DFT results

When TaNbO$_5$ (Pm) (under biaxial strain of +2% in the (001) plane, other dimensions fixed) is calculated with GGA-PBEsol, the mean distance to the nearest neighbour is 1.952 Å, the shortest distance from O to its first shell of neighbours is 1.879 Å and the longest distance from O to its first shell of neighbours is 2.154 Å.
We ran DFT-LDA on LaGa$_2$ (P6/mmm) and found that its density of states within about 0.2 eV of the Fermi level is 0.564 states/eV per atom and its mean Fermi velocity is 4.438 10⁵ m/s.